Calculated properties

Q: What does r2SCAN meta-GGA give for LiMgIrH₆ (P4̄3m, cubic)?
A: The volume per atom is 8 Å³/atom.

Q: What does r2SCAN meta-GGA give for Mo2Fe3Si (P63/mmc)?
A: The compression modulus is 219 GPa.

Q: What does BEEF-vdW against the same mixture relaxed again give for Y₂TiN₂ (I4/mmm, tetragonal) (compare: mixture)?
A: The ΔE vs. competing-phase mixture (BEEF-vdW) is 61 meV atom⁻¹.

Task: estimate the r2SCAN+rVV10 result for FeRuP₃ (C2/m, monoclinic) (remark: the magnetic order is undecided).
Answer: largest atom-resolved magnetic moment 0.65 Bohr magnetons, μ_0M_s 0.00 T, magnitude of the spin polarization at the Fermi level 0.00 % and energy advantage of parallel spin alignment over the best alternative arrangement -2 meV per magnetic atom

Q: What does r2SCAN meta-GGA give for Th2OsS (Cmcm)?
A: The formation energy is -1.2 eV per atom.

Task: estimate the r2SCAN meta-GGA result for Ba₇Ir₆O₁₉ (C2/m, monoclinic).
Answer: formation energy -1.9 eV per atom

Task: estimate the r2SCAN meta-GGA result for Sr₂YAlO₅ (Pnma, orthorhombic).
Answer: volume per atom 15 Å³/atom

Task: estimate the r2SCAN+rVV10 result for Mg₄Si₂O₇F₂ (Imm2, orthorhombic).
Answer: net magnetization 0.0 μB/atom

Q: What does r2SCAN meta-GGA give for SrTa₂H₇ (112) (I4₁md, tetragonal)?
A: The surface energy is 1.0 J/m2.

Task: estimate the r2SCAN meta-GGA result for WMn₄SiB₂ (I4/mcm, tetragonal).
Answer: G 115 GPa and elastic modulus (E) 277 GPa

Task: estimate the r2SCAN+rVV10 result for Mg₂HgCdTe₄ (100) (Pmn2₁, orthorhombic).
Answer: surface energy 0.3 J/m2

Task: estimate the HSE06, on r2SCAN+rVV10's cells result for K2NaLiNb4O8 (P3m1).
Answer: ΔE_g (HSE06) at 1% in-plane tensile strain -255 meV

Q: What does r2SCAN meta-GGA give for TiCrSn₄ (P6₂22, hexagonal)?
A: The crystal density is 7.30 g/cm³, the atomisation energy per atom is 3.58 eV per atom and the DOS at E_F is 0.60 per eV per atom.

Task: estimate the r2SCAN meta-GGA result for V3MoC4 (P63/mmc).
Answer: volume per atom 9 Å³/atom

Task: estimate the r2SCAN meta-GGA result for Ni3Pd13Te2 (P321).
Answer: G 34 GPa and elastic modulus (E) 95 GPa

Q: What does r2SCAN meta-GGA give for Mg3Ga2O6 (Pmma)?
A: The crystal density is 4.71 g/cm³ and the atomisation energy per atom is 5.10 eV per atom.